Simulation summary

At the HSE06 on r²SCAN geometries level, a Zn atom (bonded to 4 O; 3.09 Å from the defect) at interstitial H (charge +1; as a hydroxyl; nearest metals Zn at 2.4 Å, Zn at 2.4 Å, Zn at 2.5 Å, In at 2.8 Å and Ga at 2.8 Å) in amorphous In-Ga-Zn oxide (In:Ga:Zn = 1:3:6) (remark: such values missed their lab check; a learned potential made the glass; includes a lasting rearrangement of the glass) shows a ⁶⁷Zn quadrupole coupling constant (C_Q) of -17.2 MHz.

According to LAK on r²SCAN geometries, a Zn atom (bonded to 4 O; 2.75 Å from the defect) at interstitial H (charge -1; as a hydroxyl; nearest metals Zn at 2.5 Å, Zn at 2.5 Å, Zn at 2.6 Å, Zn at 2.7 Å and In at 2.9 Å) in amorphous In-Zn oxide (In:Zn = 1:5) (remark: such values missed their lab check; a learned potential made the glass; it may ionize in a larger cell; metals trap two of the electrons, and in HSE06 such forms are almost never as stable as charge +1; includes a lasting rearrangement of the glass) has a ⁶⁷Zn quadrupole coupling constant (C_Q) of 11.8 MHz.

At the LAK on r²SCAN geometries level, a Zn atom (bonded to 4 O at 1.87 to 2.20 Å) in a-GaZnO (Ga:Zn = 1:2) (quenched sample no. 6, free of defects) (remark: such values missed their lab check; a learned potential made the glass; the sign means little, as η is near 1) shows a ⁶⁷Zn quadrupole coupling constant (C_Q) of -40.1 MHz.

At the LAK on r²SCAN geometries level, a Zn atom (bonded to 4 O; 3.26 Å from the defect) at interstitial H (charge -1; as H on metal; nearest metals Zn at 1.7 Å, Zn at 1.7 Å, Ga at 2.9 Å, Zn at 3.2 Å and Zn at 3.2 Å) in amorphous Ga-Zn oxide (Ga:Zn = 1:5) (remark: such values missed their lab check; a learned potential made the glass; usually not the lowest form at this charge) shows a ⁶⁷Zn quadrupole coupling constant (C_Q) of 18.7 MHz.

According to r²SCAN, a Zn atom (bonded to 5 O; to 4 O without the defect; 2.44 Å from the defect) at interstitial H (charge +1; as a hydroxyl; nearest metals Ga at 2.4 Å, Zn at 2.4 Å, Ga at 3.0 Å, Zn at 3.1 Å and Zn at 3.5 Å) in amorphous Ga-Zn oxide (Ga:Zn = 1:1) (remark: such values missed their lab check; a learned potential made the glass) has a ⁶⁷Zn quadrupole coupling constant (C_Q) of -11.2 MHz and an EFG tensor asymmetry of 0.83.

According to HSE06 on r²SCAN geometries, a Zn atom (bonded to 4 O; 2.99 Å from the defect) at interstitial H (charge +1; as a hydroxyl; nearest metals Zn at 2.4 Å, Zn at 2.5 Å, Zn at 2.5 Å, In at 2.6 Å and Zn at 2.6 Å) in amorphous In-Zn oxide (In:Zn = 1:2) (remark: such values missed their lab check; a learned potential made the glass; the sign means little, as η is near 1) has a ⁶⁷Zn quadrupole coupling constant (C_Q) of -15.0 MHz.

According to HSE06 on r²SCAN geometries, a Zn atom (bonded to 4 O; 2.98 Å from the defect) at an O vacancy with one H 2.2 Å away (charge -1; as H on metal; the missing O was bonded to 1 Ga and 2 Zn; the metals nearest to the vacant site are In at 1.6 Å, In at 1.8 Å, Ga at 2.5 Å, Zn at 2.6 Å and Zn at 3.2 Å) in In-Ga-Zn oxide (amorphous, 2:1:3 metal atomic ratio) (remark: such values missed their lab check; a learned potential made the glass; the structure isn't a minimum in HSE06; metals trap two of the electrons, and in HSE06 such forms are almost never as stable as charge +1; includes a lasting rearrangement of the glass) has a ⁶⁷Zn quadrupole coupling constant (C_Q) of 24.0 MHz.